Simulation summary

| Crystal | System | Functional | Remark | Result |
|---|---|---|---|---|
| CH3CH2CH2CH3* → CH3CH2CH2CH2* + H* on Ru(0001) | - | RPBE//rev-vdW-DF2 | not checked against measurements | Δ_rE for separately adsorbed species 0.13 eV |
| Mo(110) with 3.6×10¹⁴ F/cm² on its terrace | etch step *MoF4 + *F → MoF5(g) (the Mo is an adatom, and takes F from the terrace), 1.12 nm² cell | rev-vdW-DF2//r2SCAN+rVV10 | not checked against measurements; its electronic state is in doubt; the open-shell product is less sure | overall reaction energy to the desorbed products 4.93 eV |
| elementary step Al(N(CH3)2)3Cl* → Al(N(CH3)2)3* + Cl* over the Al–Co-terminated (110) surface of CoAl | - | rev-vdW-DF2 | this method puts whole depositions too far uphill | Δ_rE for separately adsorbed species -0.56 eV |
| surface reaction cyclo[CH2CH2CH2CH2CH2CH2CH2CH](ads) → cyclo[CH2CH2CH2CH2CH2CH2CHCH](ads) + H(ads) on Rh(211) | - | rev-vdW-DF2 | not checked against measurements | Δ_rE for separately adsorbed species -0.66 eV |
| the reaction Al(CH3)2Cl2* → Al(CH3)Cl2* + CH3* on Al/Ni-terminated NiAl(110) | - | optB88-vdW//rev-vdW-DF2 | this method puts whole depositions too far uphill | Δ_rE for separately adsorbed species -0.13 eV |
| scission of surface-bound CH3CH into surface-bound CH3 and CH on Ir(111) | - | rev-vdW-DF2 | not checked against measurements | Δ_rE for separately adsorbed species -0.47 eV |